Sn2Ba2Sb2P (space group C2/m, no. 12)
functional: r²SCAN+rVV10
46 component of the elastic stiffness tensor in Voigt notation: 1.2 GPa